Simulation summary

ferroelectric orthorhombic hafnium oxide, C substitutional on O, on the O site with 4 Hf neighbours at a mean 2.18 Å, net spin 0 μB at charge +6 and 1 μB at charge +5, in a metastable form at charge +6 / r2SCAN (remark: it has rearranged away from the named sites; one charge is never the lowest (negative U); an unsure charge correction; the carrier changes its orbital on the way; a lower structure may be missing; from an extrapolated curve; such barriers missed their lab check, and real ones can be far lower) / classical hole capture barrier at charge +5 from the configuration coordinate diagram 0.13 eV
4H-silicon carbide (P6₃mc, #186), pair made of a vacant Si site and a Ga substitutional on Si, on the hexagonal site of Si and the hexagonal site of Si, net spin 2 μB at charge -1 and 3 μB at charge -2 / HISS (remark: the same atoms are lower as another defect; the spin is unsure; may be a broken-symmetry spin state; the pair isn't bound at some charges; such barriers missed their lab check, and real ones can be far lower) / classical barrier to electron trapping by the defect in charge state -1, from configuration-coordinate curves 1.59 eV / Marcus barrier for conduction-band electron capture by the -1 charge state 1.41 eV